Simulation summary

Task: estimate the DFT (PBEsol) result for Al2GaF9 in P4/mmm, tetragonal (ε_[110] = -1%, uniaxial).
Answer: energy relative to the unstrained cell 0.668 meV/atom and uniaxial stress, positive in tension -1.361 GPa

Task: estimate the DFT (PBEsol) result for MoW3O12 in I4mm, tetragonal (+1.5% equibiaxial strain in (100)) (remark: doubtful).
Answer: electron effective mass 0.23 electron masses

Q: What does revPBE+D3(BJ)-ATM give for GeSiN2O in P21, monoclinic?
A: The volume is 12.7 Å³ per atom.

Q: What does DFT (PBE) give for TiVO4 in Cm?
A: The formation energy is -2.70 eV per atom.